Within r2SCAN+rVV10, NdInO3 (ilmenite type) (unstressed R-3 structure) (remark: not checked against measurements; the ilmenite-type cell's phonons weren't tested) is found to have a mean bond length of Nd of 2.372 Å, an effective coordination number of Nd of 5.7, a mean bond length of In of 2.197 Å and an effective coordination number of In of 5.9.
Within ωB97M-V//ωB97X-D3(BJ), the gas-phase dissociative electron attachment e⁻ + HfCp(NMe2)3 → Hf(NMe2)3 + Cp⁻ (remark: not checked against measurements) is found to have a thermochemical threshold energy at 0 K of 2.68 eV.
Within RPBE, H at the Mo(110)/Si-terminated 3C-SiC(111) coincidence interface (1 solute per 0.84 nm², 6:5 surface unit cell match, twist angle 19.5°, SiC strain 2.3% and 0.2%) (remark: not checked against measurements; an idealized interface, with no sites tried inside the SiC) is found to have a segregation energy from an interstitial site in bulk Mo (negative if bound) (most stable site) of -0.71 eV.
a neutral Mn atom interacting with a neutral Nb atom in vacuum (lowest state identified, atoms colliding head-on, vs. initial relative kinetic energy) was studied in scalar-relativistic r2SCAN (remark: not checked against measurements), where its distance of closest approach (at 1 eV) equals 1.536 Å, its distance of closest approach (at 3 eV) equals 1.472 Å, its distance of closest approach (at 10 eV) equals 1.351 Å, its distance of closest approach (at 30 eV) equals 1.196 Å, its distance of closest approach (at 100 eV) equals 0.988 Å and its distance of closest approach (at 300 eV) equals 0.794 Å.